amorphous SiO2 with 4.1 OH per nm², reaction O-H* + Hf(OtBu)4 → O-Hf(OtBu)3* + tBuOH (Hf(OtBu)4 = tetrakis(tert-butoxo)hafnium) at a full inhibitor layer of butylphosphonic acid (bound by BuPO3H2 + OH* → PC4H10O3* + H2O; 3.4 per nm²), less one molecule per cell,, 1.45 nm² cell, gas at 10 Pa | transition-state theory on HSE06-D3(BJ)//r2SCAN+rVV10 (remark: not checked against measurements; from a constrained structure, not a true saddle; one patch of a glass that a learned potential made; the slab has a lower form; with estimated vibrations) | log10 of the rate constant from the adsorbed state in s⁻¹ at 250 °C: -6.6
amorphous Si3N4 surface with 4.3 NH2 nm⁻² and 4.3 NH nm⁻², reaction N-H* + B2H6 → N-B2H5* + H2, 1.16 nm² cell, gas at 10 Pa | transition-state theory on HSE06-D3(BJ)//r2SCAN+rVV10 (remark: r2SCAN+rVV10 missed its lab check on sticking probabilities; a higher saddle may lie on the way; its edge-sharing tetrahedra may be unusually reactive; one patch of a glass that a learned potential made; other bonds change too; the saddle may be that of another motion; the slab has a lower form; with estimated vibrations) | log10 of the rate constant from the adsorbed state in s⁻¹ at 250 °C: -7.4
amorphous Al2O3 surface bearing 7.2 OH groups per nm², reaction O-H* + PH2(tBu) → O-PH2* + isobutane (PH2(tBu) = (tert-butyl)phosphine), 1.11 nm² cell, gas at 10 Pa | transition-state theory on optB88-vdW//r2SCAN+rVV10 (remark: r2SCAN+rVV10 missed its lab check on sticking probabilities; one patch of a glass that a learned potential made; other bonds change too; the slab has a lower form; with estimated vibrations) | log10 of the rate constant from the adsorbed state in s⁻¹ at 250 °C: -13.8